Simulation summary

We ran DFT-PBEsol on ZrHfMo4N6 (space group P-3m1) (-1% uniaxial strain along [0001]) and found that its volume is 10.4 Å³/atom.